Simulation summary

1. lanthanum iridium germanide LaIrGe in I4_1md: PBEsol with spin–orbit coupling root mean square Fermi speed 0.33 ×10⁶ m/s, coupling weighted logarithmic mean phonon energy 8.4 meV, coupling weighted root mean square phonon energy 11 meV, lambda times mean square phonon energy 60 meV², phonon energy below which half of lambda lies 8.0 meV, highest phonon energy 32 meV
2. intermetallic BaCd2 in Imma: DFT (r2SCAN) root mean square Fermi speed 0.41 ×10⁶ m/s, coupling weighted logarithmic mean phonon energy 5.3 meV, coupling weighted root mean square phonon energy 7.1 meV, lambda times mean square phonon energy 25 meV², phonon energy below which half of lambda lies 6.1 meV, highest phonon energy 14 meV
3. Y8Si11 in Imm2: DFT (r2SCAN) root mean square Fermi speed 0.38 ×10⁶ m/s, coupling weighted logarithmic mean phonon energy 21 meV, coupling weighted root mean square phonon energy 26 meV, lambda times mean square phonon energy 240 meV², phonon energy below which half of lambda lies 19 meV, highest phonon energy 54 meV
4. Zr2AlC in R-3m: DFT (r2SCAN) root mean square Fermi speed 0.61 ×10⁶ m/s, coupling weighted logarithmic mean phonon energy 16 meV, coupling weighted root mean square phonon energy 28 meV, lambda times mean square phonon energy 300 meV², phonon energy below which half of lambda lies 16 meV, highest phonon energy 73 meV
5. yttrium copper antimonide YCuSb2 in P4/nmm: DFT (r2SCAN) root mean square Fermi speed 0.85 ×10⁶ m/s, coupling weighted logarithmic mean phonon energy 10 meV, coupling weighted root mean square phonon energy 13 meV, lambda times mean square phonon energy 75 meV², phonon energy below which half of lambda lies 13 meV, highest phonon energy 22 meV
6. DyMg in Pm-3m: DFT (r2SCAN) root mean square Fermi speed 0.37 ×10⁶ m/s, coupling weighted logarithmic mean phonon energy 10 meV, coupling weighted root mean square phonon energy 16 meV, lambda times mean square phonon energy 130 meV², phonon energy below which half of lambda lies 8.7 meV, highest phonon energy 28 meV
7. palladium telluride Pd3Te4 in Fd-3m: PBEsol with spin–orbit coupling root mean square Fermi speed 0.42 ×10⁶ m/s, coupling weighted logarithmic mean phonon energy 9.9 meV, coupling weighted root mean square phonon energy 13 meV, lambda times mean square phonon energy 83 meV², phonon energy below which half of lambda lies 9.9 meV, highest phonon energy 25 meV
8. intermetallic TmAl in Pbcm: DFT (r2SCAN) root mean square Fermi speed 0.29 ×10⁶ m/s, coupling weighted logarithmic mean phonon energy 14 meV, coupling weighted root mean square phonon energy 18 meV, lambda times mean square phonon energy 130 meV², phonon energy below which half of lambda lies 12 meV, highest phonon energy 44 meV
9. intermetallic Sr2Cu2Zn in Immm: DFT (r2SCAN) root mean square Fermi speed 0.56 ×10⁶ m/s, coupling weighted logarithmic mean phonon energy 8.6 meV, coupling weighted root mean square phonon energy 11 meV, lambda times mean square phonon energy 47 meV², phonon energy below which half of lambda lies 8.9 meV, highest phonon energy 28 meV
10. 1T-NiTe2: DFT (r2SCAN) root mean square Fermi speed 0.63 ×10⁶ m/s, coupling weighted logarithmic mean phonon energy 10 meV, coupling weighted root mean square phonon energy 13 meV, lambda times mean square phonon energy 81 meV², phonon energy below which half of lambda lies 11 meV, highest phonon energy 28 meV
11. intermetallic ErPdAl in P-62m: DFT (r2SCAN) root mean square Fermi speed 0.50 ×10⁶ m/s, coupling weighted logarithmic mean phonon energy 11 meV, coupling weighted root mean square phonon energy 16 meV, lambda times mean square phonon energy 120 meV², phonon energy below which half of lambda lies 11 meV, highest phonon energy 35 meV
12. intermetallic Y4Ga6Al7 in Im-3m: DFT (r2SCAN) root mean square Fermi speed 0.63 ×10⁶ m/s, coupling weighted logarithmic mean phonon energy 16 meV, coupling weighted root mean square phonon energy 21 meV, lambda times mean square phonon energy 190 meV², phonon energy below which half of lambda lies 17 meV, highest phonon energy 36 meV
13. Ti3P-type Nb3Si: DFT (PBEsol) root mean square Fermi speed 0.22 ×10⁶ m/s, coupling weighted logarithmic mean phonon energy 18 meV, coupling weighted root mean square phonon energy 21 meV, lambda times mean square phonon energy 180 meV², phonon energy below which half of lambda lies 18 meV, highest phonon energy 52 meV
14. intermetallic PdAl2 in Fm-3m: DFT (r2SCAN) root mean square Fermi speed 1.14 ×10⁶ m/s, coupling weighted logarithmic mean phonon energy 18 meV, coupling weighted root mean square phonon energy 24 meV, lambda times mean square phonon energy 240 meV², phonon energy below which half of lambda lies 18 meV, highest phonon energy 39 meV
15. intermetallic PtAuAl4 in P4/mmm: PBEsol with spin–orbit coupling root mean square Fermi speed 0.97 ×10⁶ m/s, coupling weighted logarithmic mean phonon energy 17 meV, coupling weighted root mean square phonon energy 25 meV, lambda times mean square phonon energy 240 meV², phonon energy below which half of lambda lies 26 meV, highest phonon energy 44 meV
16. BaCuSn2 in Cmcm: PBEsol with spin–orbit coupling root mean square Fermi speed 0.60 ×10⁶ m/s, coupling weighted logarithmic mean phonon energy 8.1 meV, coupling weighted root mean square phonon energy 10 meV, lambda times mean square phonon energy 49 meV², phonon energy below which half of lambda lies 8.3 meV, highest phonon energy 23 meV
17. intermetallic ThCu2 in P6/mmm: DFT (r2SCAN) root mean square Fermi speed 0.52 ×10⁶ m/s, coupling weighted logarithmic mean phonon energy 9.3 meV, coupling weighted root mean square phonon energy 11 meV, lambda times mean square phonon energy 63 meV², phonon energy below which half of lambda lies 10 meV, highest phonon energy 26 meV
18. Y2RhIrAl in Imm2: PBEsol with spin–orbit coupling root mean square Fermi speed 0.37 ×10⁶ m/s, coupling weighted logarithmic mean phonon energy 14 meV, coupling weighted root mean square phonon energy 16 meV, lambda times mean square phonon energy 120 meV², phonon energy below which half of lambda lies 14 meV, highest phonon energy 45 meV
19. lanthanum gold antimonide LaAuSb2 in P4/nmm: PBEsol with spin–orbit coupling root mean square Fermi speed 0.60 ×10⁶ m/s, coupling weighted logarithmic mean phonon energy 9.2 meV, coupling weighted root mean square phonon energy 12 meV, lambda times mean square phonon energy 64 meV², phonon energy below which half of lambda lies 11 meV, highest phonon energy 20 meV
20. intermetallic LaPt in Cmcm: PBEsol with spin–orbit coupling root mean square Fermi speed 0.58 ×10⁶ m/s, coupling weighted logarithmic mean phonon energy 8.6 meV, coupling weighted root mean square phonon energy 10 meV, lambda times mean square phonon energy 43 meV², phonon energy below which half of lambda lies 9.1 meV, highest phonon energy 19 meV
21. BaCuIn3 in I4mm: DFT (r2SCAN) root mean square Fermi speed 0.87 ×10⁶ m/s, coupling weighted logarithmic mean phonon energy 9.5 meV, coupling weighted root mean square phonon energy 11 meV, lambda times mean square phonon energy 48 meV², phonon energy below which half of lambda lies 9.9 meV, highest phonon energy 21 meV
22. lanthanum magnesium arsenide La6Mg23As in Fm-3m: DFT (r2SCAN) root mean square Fermi speed 0.24 ×10⁶ m/s, states of both spins at Fermi level 0.80 per eV per atom, electron phonon coupling lambda 0.44, transport electron phonon coupling 0.44, phonon energy below which half of the transport coupling lies 12 meV, phonon energy below which half of the resistivity at 77 K lies 9.6 meV
23. intermetallic BaAg5 in P6/mmm: DFT (r2SCAN) root mean square Fermi speed 0.60 ×10⁶ m/s, coupling weighted logarithmic mean phonon energy 7.6 meV, coupling weighted root mean square phonon energy 9.8 meV, lambda times mean square phonon energy 51 meV², phonon energy below which half of lambda lies 8.0 meV, highest phonon energy 22 meV
24. neodymium nickel silicide NdNiSi2 in Cmcm: DFT (r2SCAN) root mean square Fermi speed 0.59 ×10⁶ m/s, coupling weighted logarithmic mean phonon energy 22 meV, coupling weighted root mean square phonon energy 26 meV, lambda times mean square phonon energy 270 meV², phonon energy below which half of lambda lies 20 meV, highest phonon energy 48 meV